Computed values

SnTaSSe₃ (P3m1) | rev-vdW-DF2 | average volume per atom: 23.9 Å³/atom
ScZnNiIn (F-43m) | HSE06 hybrid DFT | average volume per atom: 16.4 Å³/atom